Simulation summary

With r2SCAN+rVV10, we obtain for the etch step *Ga + *NH2 + HF(g) + NH3(g) → *Ga-F + NH3(g) + NH3(g) (HF turning NH2 into NH3, with NH3 as the proton's relay) on GaN(10-10) passivated with a single NH2 on every outermost Ga and a single H on every outermost N (0.99 nm² slab model) a ΔE_ZPE (coadsorption of both molecules, before reaction) of 0.15 eV and a ZPE correction to the reaction energy (separated reactants → separated products) of 0.02 eV.
With r2SCAN, we obtain for SiGe (F-43m) with 6.25% of the Si atoms replaced by V (1.5×10²¹ cm⁻³) (chemically ordered alloy, periodic neutral impurities, r2SCAN lattice of the undoped host, spin-orbit coupling neglected) (remark: not checked against measurements) an average energy of the majority-spin V d states in the valence band relative to the VB edge of -0.56 eV, a bottom of the majority-spin V d level in the valence band (above the valence band edge) of -1.64 eV, a top of the V d level in the VB, majority spin, relative to the VBM of -0.14 eV, a filling of the majority-spin V d level in the valence band of 97 % and a share on V of the majority-spin V d level in the valence band of 56 %.
Calculations on gaseous RuH3 (name: ruthenium trihydride) with G0W0@ωB97X-D3(BJ)//ωB97X-D3(BJ) (remark: not checked against measurements) yield an ionization energy of occupied level 1, counted from the highest, degenerate levels grouped of 8.9 eV, an ionization energy of occupied level 2, counted from the highest, degenerate levels grouped of 9.4 eV, an ionization energy of occupied level 3, counted from the highest, degenerate levels grouped of 9.9 eV, an ionization energy of occupied level 4, counted from the highest, degenerate levels grouped of 11.2 eV, an ionization energy of occupied level 5, counted from the highest, degenerate levels grouped of 11.4 eV and an ionization energy of occupied level 6, counted from the highest, degenerate levels grouped of 11.9 eV.
With r2SCAN-D4//ωB97X-D3(BJ), we obtain for the gas-phase ion-pair formation e⁻ + VEt3(OH) → VEt3⁺ (rearranged) + OH⁻ + e⁻ (remark: not checked against measurements) a thermodynamic threshold (T = 0 K) of 8.88 eV.
Calculations on an O atom (bonded to 3 Ga; 3.10 Å from the defect) at an O vacancy with one H 2.3 Å away (charge -1; as H on metal; the missing O was bonded to 3 Ga; the metals nearest to the vacant site are Ga at 1.0 Å, Ga at 1.7 Å, Ga at 3.0 Å, Ga at 3.5 Å and Ga at 3.6 Å) in non-crystalline Ga2O3 with LAK on r2SCAN geometries (remark: such values missed their lab check; a learned potential made the glass; metals trap two of the electrons; includes a lasting rearrangement of the glass) yield an oxygen-17 quadrupolar coupling C_Q of 4.89 MHz.
With r2SCAN + one-dimensional multiphonon theory with HSE06 coupling, we obtain for Au on Mg's site in MgO (Fm-3m) (net spin 2 μB at charge +1 and 1 μB at charge 0) (remark: the spin is unsure; the carrier changes its orbital on the way; other routes probably dominate; such values missed their lab check badly, and real capture can be far faster) a σp(T = 300 K) for direct multiphonon capture of a hole at a defect of charge 0 of 1.3e-21 cm².
Calculations on a La–W defect pair (La_Zr–W_Hf) in HfZrO4 (hafnium zirconate) (No. 7) (polar orthorhombic phase, Hf and Zr in alternate (001) planes, charge -3, spin 1, about C1 symmetry, nucleus: O with 1 Hf at 2.02 Å, 1 W at 2.10 Å and 1 La at 2.40 Å, 2.1 Å from the atom with the most spin) with r2SCAN on HSE06 geometries (remark: the sign means little, as η is near 1) yield a ¹⁷O nuclear quadrupole coupling e²Qq/h of -2.19 MHz.
Calculations on RuCl4 + HBr → RuBrCl3 + HCl (gas-phase protonolysis) with ωB97M-V on a saddle from the learned potential OrbMol-v2 (remark: not checked against measurements; DFT didn't confirm this saddle; a ground state's spin is unsure) yield a singlet transition-state energy without ZPE relative to the free reactants of 53.0 kJ/mol.
Calculations on the dissociation of adsorbed AlH(CH3)2 into adsorbed Al(CH3)2 and H on the Cl-covered, Al-terminated Al3Ti(110) surface (10.0 Cl nm⁻²) (lateral cell area: 1.4 nm²) with harmonic transition-state theory on RPBE//rev-vdW-DF2 (remark: the surface itself rearranges; the layer rearranges into a lower form than its reference; an adsorbed state may be short-lived; the layer has a lower arrangement that the search missed; the barrier may be far too high, as the path may not begin at the reactant's lowest pose; the saddle has no imaginary mode on a rigid slab; may include a further rebuilding of the surface) yield a lg(k_rev/s⁻¹) at 300 °C, site-normalised, unit coverages of 3.0.
With harmonic transition-state theory on rev-vdW-DF2, we obtain for the dissociation of RuCl2(CO)3* into RuCl2(CO)2* and CO* on the Al-terminated RuAl(100) slab precovered by CH3 at 5.6 per nm² (lateral cell area: 1.07 nm²) (remark: this method missed its lab check on clean surfaces' barriers; the layer rearranges into a higher form than its reference, and a lower one may exist; any barrier to entering the layer is left out; may be too fast, as any rise to the separated fragments isn't counted) a decadic logarithm of the reactive sticking coefficient at 300 °C in the absence of blocking by the layer of 0.0.
With RPBE//rev-vdW-DF2, we obtain for the step N2O* → N2* + O* on COD-precovered Ru(0001) (1.3 COD/nm²) (1.59 nm² cell, cod: 1,5-cyclooctadiene) an activation energy from the adsorbed reactant of 0.05 eV, an activation energy of the reverse reaction from the separately adsorbed products of 3.04 eV and a transition-state energy relative to the gas-phase reactant of -0.13 eV.
Calculations on the band of the O-H stretch of weakly hydrogen-bonded OH bonded to Si (the higher in wavenumber of 2 such; 3 modes per cell) at the reacting site before the step Al-O-H* + HfCl4 → Al-O-HfCl3* + HCl (earlier: AlMe3 monomer binds at O-H and loses Me as CH4, then H2O replaces the grafted group's Me with OH, releasing CH4 (twice)) on low-cristobalite SiO2(101) (single-silanol coverage: 4.9 nm⁻²) (A_cell = 1.6 nm²) with r2SCAN+rVV10 (remark: such values missed their lab check in r2SCAN+rVV10) yield an intensity-weighted mean harmonic frequency of 3773 cm⁻¹ and a ν̃_harm with H replaced by ²H of 2749 cm⁻¹.
With LDA, we obtain for wurtzite GaN alloyed with Be and Si at 8.33% and 8.33% of the cation sites, respectively (zero stress, single Ga40Be4Si4N48 SQS, homogeneous polarization switching via the nonpolar h-BN-like phase) (remark: the same calculation in r2SCAN+rVV10 missed its lab check; real films switch at far lower fields) a theoretical intrinsic coercivity from the steepest slope of the polarization-reversal path, forward of 38.0 MV/cm and an ideal coercive field from the steepest point of the switching energy profile, backward of 37.6 MV/cm.
With r2SCAN, we obtain for an In atom (with a share of the trapped electrons; neighbours O at 2.21, 2.26, 2.27 and 2.44 Å; nearest metal Zn at 2.73 Å; 2.05 Å from the defect) at an O vacancy (charge 0; the missing O was bonded to 2 In and 1 Zn; nearest metals Zn at 1.7 Å, In at 2.1 Å, In at 2.5 Å, Zn at 2.7 Å and In at 3.0 Å) in amorphous In-Zn oxide (In:Zn = 5:1) (remark: such values missed their lab check, which had only other elements; a learned potential made the glass; it may ionize in a larger cell) a quadrupole coupling constant C_Q of ¹¹⁵In of 227 MHz and an EFG tensor asymmetry of 0.76.
Calculations on a Ga atom (bonded to 4 O; 2.81 Å from the defect) at an O vacancy holding one H (charge +1; as H on metal; the missing O was bonded to 2 Ga and 1 Zn; nearest metals Ga at 1.6 Å, Zn at 2.3 Å, Ga at 2.8 Å, Ga at 2.8 Å and Ga at 3.2 Å) in amorphous GaZnO_x (Ga/Zn = 5/1) with LAK on r2SCAN geometries (remark: such values missed their lab check; a learned potential made the glass) yield a gallium-71 quadrupolar coupling C_Q of 29.1 MHz.
Calculations on AlH(CH3)2 adsorbed on Al/Ir-terminated IrAl(110) precovered with 7.8 CH3 per nm² (1.02 nm² cell) with rev-vdW-DF2 (remark: this method missed its lab check on clean surfaces; an adsorbed state may be short-lived) yield a ΔE_ads (negative for stable adsorption) of -0.53 eV.
With PBEsol, we obtain for an uncharged 180° DW in SnS-type SnGeTe2 monolayer (top sublayer Ge/Te, bottom sublayer Sn/Te) (relaxation started from a wall between two rows, 6 cells per pair of walls) (remark: not checked against measurements; the wall may be at a saddle, and functionals differ widely) a DW energy EDW (negative if the striped state is preferred) of 16.25 meV/Å and a maximum polar displacement between domain walls normalized to the single-domain value of 0.65.
Calculations on a single Mg adatom at a close-packed step of Ta(110) with transition-state theory on RPBE with PBEsol's prefactor (remark: the same calculation in r2SCAN+rVV10 missed its lab check on barriers) yield an adatom jump rate per path on the terrace at 25 °C of 2.1e+10 s⁻¹ and an adatom jump rate per path on the terrace at 100 °C of 5.1e+10 s⁻¹.
With rev-vdW-DF2, we obtain for the dissociation of adsorbed Si2H6 into adsorbed SiH3SiH2 and H on the I-covered, Si-terminated Mo3Si(110) surface (5.9 I nm⁻²) (lateral cell area: 1.35 nm²) (remark: getting through the layer probably has a higher barrier) a Si-H separation at the saddle point for the dissociating bond of 2.18 angstrom, a magnitude of the imaginary frequency at the transition state in the rigid-slab approximation of 417 cm⁻¹, a net Bader charge of the adsorbate at the transition state of -0.61 e and a ZPE difference between transition state and initial state of -0.08 eV.
With PBEsol, we obtain for the band of the C-H stretch of CH2 bonded to two C (the 3rd highest in wavenumber of 3 such; one mode per cell) at the reacting site after the step Ru(EtCp)2 → C14H17Ru* + H* (Ru(EtCp)2 dissociates at a C-H bond of an ethyl's CH3) on iridium(111) carrying a quarter monolayer of oxygen in fcc hollows, (2×2) (A_cell = 1.0 nm²) (remark: not checked against measurements; the product may have lower forms) an integrated IR absorption intensity per cell, polarised along the surface normal of 9.8 km/mol.
Calculations on the reaction O-H* + (O)2HfCl2* → (O)3HfCl* + HCl (later ligand exchange; following O-H* + HfCl4 → O-HfCl3* + HCl and then O-H* + O-HfCl3* → (O)2HfCl2* + HCl; the grafted Hf is bonded to two O and one OH of the surface) on hydroxylated α-Al2O3(0001) surface (15.3 bridging OH nm⁻²) (lateral cell area of 1.37 nm²) with rev-vdW-DF2//r2SCAN+rVV10 (remark: r2SCAN+rVV10 missed its lab check on barriers; a lower path may exist; may be largely strain; the saddle may be that of another motion) yield an energy barrier of 1.85 eV and a reverse barrier relative to an intermediate state of 0.09 eV.
With r2SCAN-D4//rev-vdW-DF2, we obtain for solid Ru(C20H28) (C20H28 has SMILES CC(C)(C)C([c-]1cccc1)C([c-]1cccc1)C(C)(C)C) (molecular crystal, space group P21212, 2 formula units per primitive cell, an ordered model of a disordered crystal) (remark: the same calculation in rev-vdW-DF2 missed its lab check on differences between like compounds) a static sublimation energy without vibrational contributions of 107.0 kJ/mol, a ΔH_sub(298 K) of 102.7 kJ/mol and a dispersion component (D4) of the static energy of sublimation of 75.3 kJ/mol.
With r2SCAN+rVV10//rev-vdW-DF2, we obtain for HCl dissociation (HCl* → Cl* + H*) on Al/Rh-terminated RhAl(110) carrying 6.9 preadsorbed Cl per square nanometre (lateral cell area: 1.01 nm²) (remark: the same calculation in rev-vdW-DF2 missed its lab check on clean surfaces' barriers; any barrier to entering the layer is left out) a transition-state energy relative to the gas-phase reactant of -0.13 eV.
Calculations on the reaction NH3(g) → NH2* + H* (dissociative adsorption) at the two atoms of one dimer (bare Ge and bare Ge) on Ge(001)-(2×1):Cl surface, apart from the reacting sites (lateral cell area of 2.56 nm²) with transition-state theory on HSE06-D3(BJ)//r2SCAN+rVV10 (remark: r2SCAN+rVV10 missed its lab check on barriers) yield a log10 of the surface reaction rate constant in s⁻¹, starting from the adsorbed state, at 300 °C of -1.6, a log10 of the surface reaction rate constant in s⁻¹, starting from the adsorbed state, at 400 °C of 0.5 and a log10 of the surface reaction rate constant in s⁻¹, starting from the adsorbed state, at 500 °C of 2.1.
Calculations on V_In near the interface of coherently strained In0.5Ga0.5As on InP(001) (distance from interface 1 into InP = 6.7 Å, 4 bonds to P) with HISS (remark: one site in one model; a metastable level in HSE06; the defect moves or rebonds away from this site; the same calculation in HSE06 missed its lab check) yield an energy of the +3/+2 transition level relative to the valence-band edge of In0.5Ga0.5As of 0.40 eV.
Calculations on the etch step (*Si)2(*SiCl)SiCl + ClF3(g) → (*Si)2SiClF + *SiCl(ClF2) (ClF3 breaking the Si-Si dimer bond) on Si(100)-2×1 with the dangling bond of every dimer atom saturated by one Cl (1.18 nm² slab model) with r2SCAN+rVV10 (remark: not checked against measurements) yield an energy of adsorption before reaction (negative = favourable) of -0.29 eV, an energy of reaction (infinitely separated reactants to product) of -1.55 eV and a ΔE_rxn (separated reactants → product, best site found) of -3.81 eV.
With r2SCAN on r2SCAN+rVV10 geometries, we obtain for an O atom (bonded to C and Hf, and to Ti of the surface; one of 3 alike) of intact adsorbed Hf(OMe)4 on hydroxylated (001) surface of anatase TiO2 with 4.7 terminal OH groups per nm² (adsorbed at a surface density of 0.78 × 10¹⁴ per cm²) (remark: the real surface's full reconstruction is left out) an O Bader charge (ground state) of -1.22 e, a Bader charge on core-ionised O, counting the hole's positive charge of -0.73 e, a change in adsorbate Bader electron population from the ground state to the core-hole state (overestimates electron transfer) of 0.25 and a full span of initial-state O 1s XPS shifts within the set of like atoms (highest − lowest) of 0.33 eV.
Calculations on F diffusion along the coincidence interface of Ru(0001) with Ti-terminated TiN(111) (periodic interface cell with 16:13 surface cells, 13.9° between the lattices, TiN strain 0.3% × 0.3%) with PBEsol (remark: the same calculation in r2SCAN missed its lab check; an idealized interface) yield a Q ∥ [2-1-10] (incl. any defect formation) of 1.92 eV, a Q ∥ [01-10] (incl. any defect formation) of 1.92 eV, an activation energy difference relative to bulk diffusion, along the easiest direction of -0.01 eV and an activation energy of the triple product sδD_gb minus that of bulk diffusion (easiest direction) of -3.62 eV.
With LAK on r2SCAN geometries, we obtain for an O atom (bonded to 2 In and 1 Ga; 2.44 Å from the defect) at interstitial H (charge -1; as a hydroxyl; nearest metals In at 2.5 Å, In at 2.5 Å, In at 2.6 Å, In at 2.8 Å and Ga at 3.0 Å) in amorphous InGaO_x (In/Ga = 1/1) (remark: such values missed their lab check; a learned potential made the glass; metals trap two of the electrons, and in HSE06 such forms are almost never as stable as charge +1; includes a lasting rearrangement of the glass) an oxygen-17 quadrupolar coupling C_Q of 4.00 MHz.
With r2SCAN+rVV10, we obtain for 2H-WSe2 (space group P63/mmc) with Mn replacing 4.17% of the W atoms (6.7×10²⁰ cm⁻³) (bulk layered crystal, periodic array of neutral dopants, at the undoped r2SCAN+rVV10 lattice, a competing form, site symmetry -6m2) (remark: not checked against measurements) a ΔE with respect to the energetically preferred structure of site symmetry mm2 of 0.07 eV, an interatomic distance from Mn averaged over its first nearest neighbors (1NN) of 2.457 angstrom, an off-site displacement of the manganese atom of 0.00 angstrom and a total magnetization per dopant atom of 1 μB.
With HSE06, we obtain for Ba on Hf's site in monoclinic HfO2 (P21/c) (charge -1, spin 1/2, about C1 symmetry, nucleus: Hf with 7 O at 2.04 to 2.21 Å, 2.16 Å from the atom with the most spin) (remark: this charge is never the stable one; the isotropic part lacks core polarization) a ¹⁷⁷Hf A-tensor eigenvalue of smallest magnitude of -8.83 MHz, a ¹⁷⁷Hf principal hyperfine coupling constant (middle by magnitude) of -9.17 MHz and a ¹⁷⁷Hf HFC principal value Aii (greatest in magnitude) of -10.5 MHz.
With RPBE on r2SCAN geometries, we obtain for Pt_W in a-W2N (avg. over sites) (remark: not checked against measurements; a learned potential made the glass; some hops end in hardly any well; some hops differ from the host atom's; sites were chosen for an easy hop of the host's atom) a vacancy-mechanism activation energy referenced to W self-diffusion, ΔEm − Eb with Eb positive for attraction of -0.88 eV.